Calculated properties

r2SCAN+rVV10 run on C18H30CoN8O10 [P-1, no. 2] finished: mean electron effective mass = 20.00 electron masses
r2SCAN+rVV10 run on RbTlH2Cl4 [I422] finished: mean electron effective mass = 0.63 electron masses